Computed values

Within hybrid DFT (HSE06), a neutral Ga antisite on the P site (site 3 of 3) in In₃Ga₂P₅ (space group C2, no. 5) (30-atom cell, chemical potentials of the pure elements) (remark: doubtful: it includes the strain energy of another functional's geometry) is found to have a defect formation enthalpy ΔH_f of 3.02 eV.